Simulation summary

RuNiGe$_{2}$ (110) surface in P4/mmm, thickness t = 6.4 Å / DFT-PBE / vacuum work function 4.42 eV
Si$_{3}$GeC$_{2}$ (010) surface in Cc, thickness t = 5.1 Å / DFT-PBEsol / vacuum work function 5.10 eV